Computed values

When ReTiNb<sub>2</sub> (space group P2/m) is calculated with PW91, the near-Fermi-level density of states (DOS, window half-width ≈ 0.2 eV) is 1.061 states/eV per atom.
When zirconium monosilicide (space group Cmmm) (on the lattice of TiSi) is calculated with DFT (PBE), the B<sub>0</sub> is 251 GPa.
We ran DFT (PBE) on SiGe (space group R-3m) and found that its cell volume per atom is 22.1 Å³/atom.
When Al<sub>3</sub>Cu<sub>4</sub> (space group C2/m) (-1% biaxial strain in the (001) plane) is calculated with r2SCAN meta-GGA, the cell volume per atom is 12.7 Å³/atom.